Calculated properties

crystal	space group	system	method	computed Eg [eV]
ordered Zr₀.₄Ti₀.₆N	C2/m	-1.5% biaxial strain parallel to (001)	DFT (PBE)	0.0